Calculated properties

CdO$_{6}$Sn$_{2}$Zn [R3], R3 ordering, 77% unlike pairs / MACE-MPA-0+D3(BJ) (machine-learned potential) / energy relative to the R3 order with 46% unlike pairs: 25.51 meV/atom
AlMg$_{2}$NbO$_{6}$ [R3], R3 ordering, 54% unlike pairs / DFT (PBE) / energy relative to the R3 order with 46% unlike pairs: 11.13 meV/atom
LuGa2AlO6 [R3], R3 order with 100% unlike pairs / SevenNet-l3i5 (machine-learned potential) / energy relative to the R3 order with 46% unlike pairs: -9.430 meV/atom
Sc2InAlO6 [R3], R3 order with 100% unlike pairs / DFT (PBEsol) (remark: doubtful: it includes the strain energy of another functional's geometry) / energy relative to the R3 order with 46% unlike pairs: 13.50 meV/atom